Simulation summary

According to LDA, Mo₂RuCu [Cmmm, No. 65] has a theoretical Eg of 0.00 eV. At the rSCAN level, MgY₂O₄ [Fd3̄m, No. 227] shows a theoretical smallest direct gap of 4.470 eV.